Mo6NbW3 (P21/m) was studied in rev-vdW-DF2, where its density of states within about 0.4 eV of the Fermi energy equals 0.532 states/eV per atom.
Within rVV10, a Zr dopant on a Ti site in PdTe4Ti (P-3m1) (1 in 4) is found to have a density of states within about 0.4 eV of the Fermi energy of 0.659 states/eV per atom.
A Lu dopant on a Hf site in HfS4V (P-3m1) (1 in 6) was studied in r2SCAN+D3(BJ), where its density of states within about 0.4 eV of the Fermi energy equals 0.456 states/eV per atom, its spin polarization near the Fermi level equals 71.86 %, its M_tot per cell equals 6.138 μB and its highest spin magnetic moment among all atomic sites equals 1.268 μB.
Within HSEsol, a Cd dopant on a Zn site (next to 2 Ge and 1 Zn) in GeLa2Zn3 (Pmm2) (1 in 12) is found to have a density of states within about 0.4 eV of the Fermi energy of 0.629 states/eV per atom.